Simulation summary

compound, symmetry, case, theory, remark, migration barrier for Mn by vacancies along the easiest path [eV]
TbMn4Si2, P42/mnm, "ion: Mn, by: vacancy, directions: 1", "r2SCAN (on a learned potential's structures, which DFT didn't relax again where its forces were small, with any size correction from that potential's own relaxations)", here with no correction for the supercell's size, 1.13